First-principles data

compound  space group  functional  result
orthorhombic Ni₂SnBi intermetallic  #59  r2SCAN meta-GGA  unscreened free-carrier plasma energy ħω_p 5.47 eV; minimum Drude plasma frequency over polarization directions 4.47 eV; lowest plasmon excitation energy 15.42 eV; plasmonic figure of merit −ε′/ε″ at 633 nm 0.36; solar absorptance of an opaque sample 35 %; luminous transmittance of a 10 nm thick film 28 %
Ba4RhAsBr2  P2/m  r²SCAN+rVV10  m*_DOS (electrons) 1.3 m_0; N_c at room temperature 3.7e+19 cm^-3; gap to the next-higher conduction band 0.56 eV; hole mass 2.8 m_0; m_h* (DOS) 3.1 m_0; N_V (300 K) 1.3e+20 cm^-3
triclinic C₂₀H₂₂Mo₂N₂O₈  #2  r²SCAN+rVV10  per-atom electron population of the occupied N(2p) states 3.2; occupied N 2p band center relative to the valence band maximum -5.26 eV; per-atom electron population of the occupied H(1s) states 0.6; occupied H 1s band center relative to the valence band maximum -6.91 eV; per-atom electron population of the occupied Mo(4d) states 4.5; occupied Mo 4d band center relative to the valence band maximum -1.96 eV
orthorhombic potassium palladium oxide (K₃Pd₂O₄)  #63  r2SCAN meta-GGA  total magnetic moment per atom 0.11 μB/atom
orthorhombic MgNiAl₄ intermetallic  #63  r2SCAN meta-GGA  DOS(E_F) 0.30 per eV per atom
Y2NiAl8  P4/mmm  r2SCAN meta-GGA  average interband ε₂ between 800 and 2500 nm 23
C14H8N2O8  P-1  r²SCAN+rVV10  splitting of the top two valence bands 0.02 eV
monoclinic C₁₀H₂₀O₂  #4  r²SCAN+rVV10 shifted to the HSE06 gap  static refractive index n(0) 1.57; optical permittivity ε_opt 2.45; RI at 589 nm 1.58; static electronic birefringence 0.011; birefringence Δn at 589 nm 0.012; Abbe no. 73